First-principles data

r2SCAN meta-GGA gives Al on Ga's site near the interface of amorphous Al2O3 on amorphous InGa3Zn2O8 (1.1 Å into the amorphous InGa3Zn2O8 from interface 1, at a site bonded to 4 O) (remark: one site in one model; shallow levels aren't counted; includes a wider rearrangement of the stack) a stable charge across the gap of amorphous InGa3Zn2O8 of 0.00 e.